Computed values

Within DFT-LDA, CsGeSbI₆ (P312) (external pressure of 2 GPa) is found to have a lowest zone-center optical phonon frequency (negative if imaginary) of -25.18 cm-1.